Simulation summary

formula  symmetry  case  method  result
trigonal MoVS3Se  P3m1, no. 156  -  PBE+D3(BJ)  magnetic moment per atom 0.12 Bohr magnetons per atom
trigonal Ga5AlN6  P3m1, no. 156  -0.5% isotropic strain within the (0001) plane  DFT (PBEsol)  mean atomic volume 11.1 Å³ per atom